First-principles data

formula	system	method	remark	reverse reaction barrier with respect to separately adsorbed products [eV]	energy of the activated complex relative to the reactant in the gas phase [eV]
surface reaction SiH₄(ads) → SiH₃(ads) + H(ads) on Cp-covered Mo(110) (2.3 Cp nm⁻²)	1.75 nm² cell	optB88-vdW//rev-vdW-DF2	the same calculation in rev-vdW-DF2 missed its lab check on clean surfaces' barriers	0.46	-2.31